DFT (r2SCAN) run on a-HfO2, initially bare, with O swapped for 2 Br at 0.8 nm⁻², recoil ejection of HfBr from the surface, outward-normal kick to the whole HfBr group incl. shared ligands, 5 Hf-O and 1 Br-Hf bonds to the surface, Hf 1.65 Å below the highest atom, 1.19 nm² cell, 0 K (remark: a learned potential made the glass; on a coarse k-mesh that may miss the band edges) finished: computed VBM–CBM gap of the slab before the recoil kick = 4.11 eV